First-principles data

| Formula | System | Theory | Remark | Harmonic frequency [1/cm] |
|---|---|---|---|---|
| bare Si(001) slab with the (2×1) reconstruction | band of the Si-Si stretch of SiH3 bonded to Si (mixed with the motion of the slab's own bonds; one mode per cell) at the reacting site after the step SiH4(g) → SiH3* + H* (at the two atoms of one dimer (bare Si and bare Si)), 2.4 nm² cell | DFT-PBEsol | the product may have lower forms | 450 |